Task: estimate the PET-MAD-S 1.6 (machine-learned potential) result for NbV2Si (Ama2).
Answer: K0 173 GPa

Q: What does PET-OMAD-S (machine-learned potential) give for W2Ag (Fmmm)?
A: The heat of formation is 0.38 eV/atom.